YPd4Au2 [I4/mmm, No. 139] by DFT-r2SCAN => resistivity–mean free path product along the worst axis 20.0 ×10⁻¹⁶ Ω m²
PbBAsO5 [P3_1, No. 144] by DFT-r2SCAN => hole effective mass m_h* in the (001) plane 5.4 m0, c-axis hole mass m_h,c 1.5 m0
Ra2Cu2CmNbO8 [P4/mmm, No. 123] by r2SCAN shifted to the HSE06 gap => refractive index for 589 nm light polarised normal to the c axis 2.87, c-axis refractive index at 589 nm 2.21
Ca2Pt3GeSi4 [P-4m2, No. 115] by DFT-r2SCAN => unscreened plasma frequency 4.86 eV, Fermi velocity v_F (rms) 6.49 ×10⁵ m/s, product of electrical resistivity ρ and carrier mean free path λ 14.8 ×10⁻¹⁶ Ω m², minimum plasma energy ħω_p 2.42 eV, Drude plasma energy (maximum over directions) 5.70 eV, ρ × λ (best axis) 11.1 ×10⁻¹⁶ Ω m²
CrNiGe [P-62m, No. 189] by DFT-r2SCAN => theoretical electronic band gap 0.0 eV
Er2ZrS5 [Pnma, No. 62] by DFT-r2SCAN => B/G ratio 1.88, compressional wave velocity 5.12 km s⁻¹, transverse sound velocity 2.85 km s⁻¹, Debye-averaged speed of sound 3.18 km s⁻¹, Debye temperature θ_D 349 K, minimal lattice thermal conductivity (k_min) 0.82 W m⁻¹ K⁻¹
Ce2OSBr2 [Pmc2_1, No. 26] by r2SCAN+rVV10 => ΔH_f -2.7 eV/atom
Ag2CuPt2O6 [C2/m] by r2SCAN+U => first-neighbor distance r(Cu–O) 1.99 Å, first-neighbor distance r(Pt–O) 2.02 Å, first-neighbor distance r(Ag–O) 2.09 Å